DFT results

## orthorhombic SrSc₂S₃O (Cmc2₁), +0.75% biaxial strain parallel to (001)
DFT-PBEsol results
V/N: 19.1 Å3/atom